First-principles data

* Ti at the Σ = 17 (410)[001] symmetric tilt boundary in face-centered cubic Cu, with 1.26 solute atoms per square nanometre: PBEsol (remark: the same calculation in r2SCAN missed its lab check) segregation energy at the most stable site, relative to the most stable site in bulk Cu (negative = bound) -0.81 eV
* wurtzite AlN (P63mc), Sb on N's site, charge +2, spin 1, about Cs symmetry, nucleus: Al with 4 N at 1.84 to 1.95 Å and 1 Al at 2.58 Å, 4.68 Å from the atom with the most spin, mean of 2 alike: r²SCAN on HSE06 geometries (remark: the sign means little, as η is near 1) aluminum-27 nuclear quadrupole coupling eQV_zz/h -8.46 MHz
* CH3CH2O on C6H6/Mo(110) at a precoverage of 1.7 C6H6/nm², supercell area of 1.75 nm²: optB88-vdW//rev-vdW-DF2 (remark: the same calculation in rev-vdW-DF2 missed its lab check on clean surfaces; the clean surface's cell may differ in width) adsorption energy relative to that on the clean surface (positive = destabilized) 0.11 eV
* V_O plus 2 N replacing 2 neighboring O, near the a-HfO2/a-In2O3 heterointerface, in the amorphous HfO2, 2.0 Å away from interface 1: TASK (remark: one site in one model; the defect moves or rebonds away from this site; a nearby site is lower; a lower state of another sort isn't counted; an unsure charge correction; the same calculation in HSE06 missed its lab check) +6/+2 trap level above the valence band edge of amorphous In2O3 1.06 eV
* alpha-quartz SiO2, Si-site Tc (Tc_Si), spin state with total moment 3 μB for defect charge -2 and 4 μB for defect charge -3, metastable form of the defect at charge -2: r2SCAN (remark: an unsure charge correction; such barriers missed their lab check, and real ones can be far lower) classical activation energy for electron capture at charge -2, from the CC diagram 0.29 eV, Marcus barrier for conduction-band electron capture by the -2 charge state 0.29 eV
* bond-breaking step that turns adsorbed Al(CH3)F into adsorbed Al(CH3) plus fluorine adatom on Al/Ru-terminated RuAl(110): harmonic transition-state theory on r²SCAN+rVV10//rev-vdW-DF2 (remark: the same calculation in rev-vdW-DF2 missed its lab check on barriers; the slab's lower magnetic state isn't used) log10(k1/s⁻¹), forward step, T = 200 °C 7.4, log10(k1/s⁻¹), forward step, T = 300 °C 8.6, log10(k1/s⁻¹), forward step, T = 400 °C 9.5, log₁₀(k_−1/s⁻¹), reverse step, per site with θ = 1 for each reacting adsorbate, T = 300 °C 13.1
* exit-channel complex of the gas-phase CoCl2 + Al(C2H5)3 → Co(C2H5)Cl + Al(C2H5)2Cl ligand exchange, spin quartet: r²SCAN-D4//ωB97X-D3(BJ) (remark: not checked against measurements) enthalpy relative to the separated reactants at 298 K -176.2 kJ/mol
* isolated slab with 5 metal-atom layers built from bulk P21/c Hf0.5Zr0.5O2 in the (111) orientation, 3 HCl adsorbed on each side of the slab per 49 Å² cell, alternating Hf and Zr cation planes: one-shot HSE06 on r²SCAN+rVV10 orbitals and geometries (remark: not checked against measurements; sensitive to the arrangement of H; the k-mesh can miss a band edge) ionization energy averaged over both surfaces 8.66 eV, Eea averaged over the two sides 4.15 eV
* gas-phase MoCl5(NiPr2) fragmentation yielding MoCl5 and NiPr2: PBE0-D3(BJ)//ωB97X-D3(BJ) (remark: not checked against measurements) dissociation energy at 0 K 1.09 eV
* BH3/Rh(100): RPBE//rev-vdW-DF2 (remark: the same calculation in rev-vdW-DF2 missed its lab check on binding energies) ΔG_ads (harmonic approximation, 200 °C, 10 Pa) -1.18 eV, ΔG_ads (harmonic approximation, 300 °C, 10 Pa) -0.94 eV, ΔG_ads (harmonic approximation, 400 °C, 10 Pa) -0.70 eV
* pre-reactive complex for the protonolysis reaction Mo(OH)Cl4 + H2O → Mo(OH)2Cl3 + HCl in the gas phase, spin multiplicity 2: ωB97X-D3(BJ) entropy change from the isolated reactants at 298 K and 1 bar -146.2 J/(mol K), net charge of the first reactant fragment from Hirshfeld population analysis -0.19 e, sum of atomic spin populations over the first reactant 1.00
* Hf on Ga's site with added H near the interface of amorphous Al2O3 on β-Ga2O3(-201), 2.3 Å deep, β-Ga2O3 side of interface 1: HISS (remark: one site in one model; its depth differs with its charge; not checked against measurements) passivation reaction energy (negative if exothermic) exchanging atoms with H2 molecules (Fermi level at mid-gap of β-Ga2O3) -1.02 eV
* orthorhombic hafnium oxide (HfO2) (Pca21), H-Al pair (H_i–Al_Hf), charge -1, spin 1/2, about C1 symmetry, nucleus: O with 4 Hf at 2.10 to 2.27 Å, 2.27 Å from the atom with the most spin: r²SCAN on HSE06 geometries (remark: this charge is never the stable one; the electron may be partly the host's own) spin density integrated over the atom's Voronoi cell 0.090 electrons
* the aqueous equilibrium [TiO(H2O)5]²⁺ + C7H6O3 ⇌ [Ti(C7H5O3)(OH)(H2O)3]²⁺ + 2 H2O, ligand, in any protonation state: salicylate: ωB97M-V/C-PCM//B3LYP-D4 with no outer waters (remark: not checked against measurements, and ωB97M-V/SMD's mean absolute error on binding constants is 9.3 log units) common logarithm of the reaction equilibrium constant at 25 °C 0.2
* the aqueous cleavage of the Si-C bond of SiH-CH2 at a corner of the cage Si4(CH2)6, whose other corners bear H (a cluster model of SiC) by HF, 3 further explicit waters, etchant at 1 mol/L, an alternative to the lowest path found, dissociative path: ωB97M-V/C-PCM//B3LYP-D4 (remark: this method missed its lab check) ΔG‡(25 °C, largest rise from reactants or any earlier minimum) 204.1 kJ/mol
* CuAu-I ordered In0.5Ga0.5As, vacancy-Sn pair (V_In–Sn_In), ordered alloy, ground-state structure in each charge state: HSE06 (remark: not checked against measurements) change in defect formation energy at -1.5% volumetric strain under hydrostatic deformation, charge state -2, Fermi level at the VBM -168 meV, change in defect formation energy at +1.5% volumetric strain under hydrostatic deformation, charge state -2, Fermi level at the VBM 148 meV, formation energy at -2% (001) biaxial strain relative to the unstrained crystal, charge state -2, Fermi level at the valence band maximum -435 meV, formation energy at +2% (001) biaxial strain relative to the unstrained crystal, charge state -2, Fermi level at the valence band maximum 274 meV, formation energy at -1% strain under uniaxial stress along [100] (tetragonal axes) relative to the unstrained crystal, charge state -2, energetically most favourable orientation, Fermi level at the valence band maximum -178 meV, formation energy at +1% strain under uniaxial stress along [100] (tetragonal axes) relative to the unstrained crystal, charge state -2, energetically most favourable orientation, Fermi level at the valence band maximum 18 meV
* bare Ta(110), ordered monolayer of the thiol C11H22S (R-SH → RS* + ½ H2, R = undec-10-enyl), 4.35 molecules per nm², 1 per cell: rev-vdW-DF2 (remark: this kind of calculation missed its lab check; such changes were mostly too negative) work function shift relative to the uncoated surface -2.08 eV
* hexagonal molybdenum phosphide (MoP) (P-6m2), Fe diffusion by exchange with a vacancy, substitutional on the Mo site, paired with a Mo vacancy, chemical potentials limited by the elemental phases or spontaneous vacancy formation, competing compounds neglected: r2SCAN (remark: this method missed its lab check; diffusion in real samples may be far faster) activation energy of diffusion with equilibrium vacancies, Mo-rich 6.06 eV, activation energy of diffusion with equilibrium vacancies, P-rich 4.64 eV
* Ge(100)-(2×1), with one H on each dimer atom, reaction Ge-H* + GaMe3 → Ge-Me* + GaHMe2 (ligand's swap with surface hydrogen), 1.28 nm² cell: transition-state theory on HSE06-D3(BJ)//r²SCAN+rVV10 (remark: not checked against measurements) log10 k (s⁻¹) for barrier crossing from the adsorbed state, 300 °C 1.3, log10 k (s⁻¹) for barrier crossing from the adsorbed state, 400 °C 2.9
* rhombohedral LaAlO3 (R-3c), interstitial Cr diffusion, path: the lowest for long-range travel, charge +2: HSE06 (remark: rough, as the host's stress is far from linear; a rival form or path lies close; the supercell may bias an open shell's anisotropy; not checked against measurements) minimum eigenvalue of ΔPij = Pij(saddle) − ⟨Pij(ground state)⟩, averaged over orientations, P being the elastic dipole tensor (positive for expansion) -10.0 eV, ΔP2 (ΔP1 ≤ ΔP2 ≤ ΔP3), principal values of the saddle-point elastic dipole minus the orientation-averaged ground-state dipole, positive = expansive -6.4 eV, max. principal value of the migration dipole tensor, transition state minus orientational average of the ground state (> 0 for expansion) 32.8 eV
* As_2O≡Ga• near Al2O3 on cation-terminated In0.5Ga0.5As(001), 0.5 Å into the In0.5Ga0.5As from interface 2, the lower cation-terminated (001) face of In0.5Ga0.5As against Al2O3, total charge 0, reaction: Ga-H → bare Ga + H on a nearby anion: r²SCAN + harmonic transition-state theory (remark: one path at one site in one model; the products have a lower arrangement; only H's modes are counted; no tunnelling; not checked against measurements) factor by which the reverse reaction is faster with hydrogen than with deuterium at 125 °C 3.9, factor by which the reverse reaction is faster with hydrogen than with deuterium at 400 °C 2.3
* gaseous Zn(NMe2), name: (dimethylamido)zinc: r²SCAN-D4//ωB97X-D3(BJ) (remark: not checked against measurements; the ion is at best metastable) adiabatic ionization energy 7.16 eV
* α-AlF3(01-12) at its sixfold-coordinated site, reaction Al* + 3 F* + 2 H(Me2amd)(g) → Al vacancy + AlF(Me2amd)2(g) + 2 HF(g) (Me2amd = N,N'-dimethylacetamidinate) at a top Al atom (originally bonded to 6 F), 1.92 nm² supercell: ωB97M-V//r²SCAN+rVV10 (remark: r2SCAN+rVV10 missed its lab check on which materials etch) overall ΔE per removed atom 5.74 eV
* the reaction Al(C2H5)3* → Al(C2H5)2* + C2H5* on Al/Sc-terminated Al3Sc(111) precovered with 5.2 I per nm², 1.16 nm² cell: rev-vdW-DF2 (remark: this method missed its lab check on clean surfaces' barriers; the saddle has no imaginary mode on a rigid slab; any barrier to entering the layer is left out) transition-state energy referenced to the vapour-phase reactant -0.28 eV
* elementary step SiCl2N(CH3)2* → N(CH3)2* + SiCl2* on CoSi2(110) with mixed Co/Si termination: harmonic transition-state theory on RPBE//rev-vdW-DF2 log10(k1/s⁻¹), forward step, T = 200 °C 5.9, log10(k1/s⁻¹), forward step, T = 300 °C 7.2, log10(k1/s⁻¹), forward step, T = 400 °C 8.1, log₁₀(k_−1/s⁻¹), reverse step, per site with θ = 1 for each reacting adsorbate, T = 300 °C 6.0
* amorphous In-Ga-Zn-O (In:Ga:Zn = 1:1:2), In atom (neighbours O at 2.04, 2.09, 2.12, 2.16 and 2.17 Å; nearest metal Zn at 3.00 Å; 3.94 Å from the defect) at an O vacancy holding one H (charge 0; as H on metal; the missing O was bonded to 3 In and 1 Zn; nearest metals Zn at 1.9 Å, In at 2.0 Å, In at 2.3 Å, In at 2.6 Å and Zn at 3.7 Å): r2SCAN (remark: not checked against measurements; a learned potential made the glass; it may ionize in a larger cell; this method's Ga and In couplings were 30 to 70% too small in two measured radicals; the isotropic part lacks core polarization; this form is never the stable one in HSE06) isotropic part of the ¹¹⁵In hyperfine tensor 198 MHz, principal ¹¹⁵In hyperfine coupling constant of least magnitude 193 MHz, second-strongest principal hyperfine coupling to the indium-115 nucleus 193 MHz, ¹¹⁵In hyperfine interaction along the principal axis of strongest coupling 207 MHz
* WSi2 (I4/mmm), C11b structure, in tension along [111], other stresses relaxed: r2SCAN transverse strain along [1-10] at 1% tensile strain -0.2 %, transverse strain along [1-10] at 2.5% tensile strain -0.4 %, transverse strain along [1-10] at 5% tensile strain -0.8 %, transverse strain along [1-10] at 7.5% tensile strain -1.1 %, transverse strain along [1-10] at 10% tensile strain -1.6 %
* hexagonal SiC (P63mc), B substituting for Si at the C-core basal-plane 90° Shockley partial, 4H polytype, Burgers vector 1/3⟨1-100⟩, line along ⟨11-20⟩, glide plane (0001), core structure: glide set, with the single-period reconstruction, one defect per 12.3 Å of line: HSE06 on r²SCAN geometries (remark: not checked against measurements) equilibrium charge state q at the dislocation core for EF = E_VBM + Eg/2 -1 e, most stable charge state in the bulk with the Fermi level at mid-gap -1 e, (+1/0) transition level above the bulk valence band maximum for the defect at the dislocation core 0.89 eV, (0/-1) transition level above the bulk valence band maximum for the defect at the dislocation core 1.28 eV, Fermi level above the bulk VBM at which the defect in the bulk changes between charge states 0 and -1 0.15 eV
* zircon-type HfSiO4, P-Al pair (P_Si–Al_Si), charge +1, spin 1/2, about Cs symmetry, nucleus: O with 1 Si at 1.63 Å and 2 Hf at 2.12 to 2.27 Å, 2.81 Å from the atom with the most spin, mean of 2 alike: r²SCAN on HSE06 geometries (remark: in a test radical the isotropic part was over 25% off the all-electron value) isotropic ¹⁷O hyperfine constant A_iso -4.08 MHz, anisotropic part b of the ¹⁷O hyperfine interaction (A∥ = a_iso + 2b) -4.82 MHz
* rhombohedral BaTiO3 (R3m), Ba-site Ru (Ru_Ba): DD-RSH-CAM (remark: this charge state isn't settled) nearest-neighbour Ru–O distance, charge state +6 1.57 angstrom, displacement of Ru from the lattice site in charge state +6 1.16 angstrom
* InGaZnO4 in a low-density amorphous state at 5.53 g/cm³, O atom (bonded to 1 In, 1 Ga and 1 Zn; to 1 In, 1 Ga and 2 Zn without the defect; 3.26 Å from the defect) at an O vacancy (charge +2; the missing O was bonded to 1 In, 1 Ga and 2 Zn; nearest metals Zn at 1.5 Å, Ga at 2.3 Å, In at 2.4 Å, Ga at 3.2 Å and Zn at 3.3 Å): HSE06 on r²SCAN geometries (remark: such values missed their lab check; a learned potential made the glass) C_Q(¹⁷O) 5.41 MHz
* beta-Si3N4 (P63/m), Si-site C (C_Si), total magnetization (μB): 1 for q = +1, 0 for q = 0: HISS + one-dimensional multiphonon theory with HSE06 coupling (remark: one vibration describes it poorly; from an extrapolated curve; such values missed their lab check badly, and real capture can be far faster) direct non-radiative multiphonon capture cross-section for holes at 300 K, defect initially in charge state 0 1.8e-16 cm²